Simulation summary

According to DFT-r2SCAN, ThSbTe (P4/nmm) has a phonon-limited resistivity at 300 K of 29.2 μΩ cm.